DFT results

[r2SCAN meta-GGA] U2Co2In (P4/mbm): magnetic moment at the U site = 1.89 μ_B, magnetic moment at the Co site = -0.94 μ_B
[r2SCAN meta-GGA] CoNi2Cu (R3m): magnetic moment at the Co site = 1.98 μ_B
[r2SCAN+U] Mn5Fe(PO4)6 (P1): magnetic moment at the Fe site = 4.01 μ_B
[r2SCAN meta-GGA] EuPd2(SO4)4 (C2/m): magnetic moment at the Eu site = 6.13 μ_B
[r2SCAN+rVV10] Rb3Ce2PaTe6 (C2/m): magnetic moment at the Ce site = 1.15 μ_B, magnetic moment at the Pa site = 1.46 μ_B
[r2SCAN+U+rVV10] InSn2VCl8 (P-1): magnetic moment at the V site = 1.75 μ_B
[r2SCAN meta-GGA] CaNi4P2 (R-3m): magnetic moment at the P site = 0.05 μ_B
[r2SCAN meta-GGA] Na3Sc2USe6 (C2/m): magnetic moment at the Sc site = 0.06 μ_B, magnetic moment at the U site = 2.61 μ_B
[r2SCAN+rVV10] RaCmCl5 (C2/c): Cm magnetic moment = 6.72 μ_B
[r2SCAN meta-GGA] NaTlPuF6 (P-31c): magnetic moment at the Pu site = 3.51 μ_B
[r2SCAN+rVV10] ScNpCl6 (C2/m): magnetic moment at the Np site = 3.67 μ_B
[r2SCAN meta-GGA] Cu2MnCr3Se8 (R-3m): magnetic moment at the Cu site = -0.16 μ_B, magnetic moment at the Mn site = 3.51 μ_B, magnetic moment at the Cr site = 2.87 μ_B
[r2SCAN meta-GGA] LaZr2Ga2 (I4/mmm): magnetic moment at the La site = 0.04 μ_B, magnetic moment at the Zr site = 0.51 μ_B
[r2SCAN meta-GGA] FeHf5Te3 (Pnma): magnetic moment at the Fe site = 1.55 μ_B
[r2SCAN meta-GGA] Ba8PtAu2In (P2/m): magnetic moment at the In site = 0.09 μ_B
[r2SCAN meta-GGA] Zr3TiCu2 (P4/mmm): magnetic moment at the Cu site = 0.06 μ_B
[r2SCAN+U] KLiVF6 (C2): magnetic moment at the V site = 0.79 μ_B
[r2SCAN meta-GGA] V4Cr3Ga (P4/mmm): magnetic moment at the V site = -0.91 μ_B
[r2SCAN meta-GGA] Y5UN6 (C2/m): magnetic moment at the U site = 0.91 μ_B
[r2SCAN+U+rVV10] KBaCrCl6 (P-31c): magnetic moment at the Cr site = 2.75 μ_B
[r2SCAN+rVV10] K3RaI4 (P6_3/mmc): magnetic moment at the Ra site = 0.20 μ_B
[r2SCAN+U] SrGe2VO7 (C2): magnetic moment at the V site = 0.81 μ_B
[r2SCAN+U] CuNi3O6 (Cmmm): magnetic moment at the Cu site = 0.73 μ_B
[r2SCAN meta-GGA] AgCu2InF8 (I-4): magnetic moment at the Ag site = 0.06 μ_B
[r2SCAN meta-GGA] Li7NpS6 (R3): magnetic moment at the Np site = 2.34 μ_B
[r2SCAN meta-GGA] FePd6Cu2 (C2/m): magnetic moment at the Fe site = 3.54 μ_B, magnetic moment at the Cu site = 0.05 μ_B
[r2SCAN+U] CrCmTeO6 (P-31c): magnetic moment at the Cr site = -2.42 μ_B, Cm magnetic moment = 6.46 μ_B
[r2SCAN+U] CeCm(PO4)2 (I-4m2): magnetic moment at the Ce site = -0.95 μ_B, Cm magnetic moment = 6.50 μ_B
[r2SCAN+U] K2UBrCl6 (P1): magnetic moment at the U site = 1.12 μ_B
[r2SCAN meta-GGA] Y6MnGa2 (P-62m): magnetic moment at the Mn site = 3.97 μ_B, magnetic moment at the Ga site = 0.07 μ_B
[r2SCAN meta-GGA] Ba8In2Ge (C2/m): magnetic moment at the In site = -0.07 μ_B, magnetic moment at the Ge site = -0.10 μ_B
[r2SCAN+U] NiAuO2 (R-3m): magnetic moment at the Ni site = 1.41 μ_B, magnetic moment at the Au site = -0.13 μ_B, magnetic moment at the O site = -0.06 μ_B